formula & functional & result \\
\hline
CdS0.5Se0.5/InAs on CdS0.625Te0.375(110) & HSE06 + spin-orbit coupling & VBO (CdS$_{0.5}$Se$_{0.5}$ relative to InAs) -0.996 eV; computed band gap E$_{g}$ of CdS$_{0.5}$Se$_{0.5}$ 1.539 eV; computed band gap E$_{g}$ of InAs 0.249 eV \\
La0.5Bi0.5Ga0.25Lu0.75O3/PbZrO3 on La0.5Bi0.5Ga0.25Lu0.75O3(001) & a dielectric-dependent hybrid + spin-orbit coupling & VBO (La$_{0.5}$Bi$_{0.5}$Ga$_{0.25}$Lu$_{0.75}$O$_{3}$ relative to PbZrO$_{3}$) 0.050 eV; computed band gap E$_{g}$ of La$_{0.5}$Bi$_{0.5}$Ga$_{0.25}$Lu$_{0.75}$O$_{3}$ 3.875 eV; computed band gap E$_{g}$ of PbZrO$_{3}$ 3.566 eV \\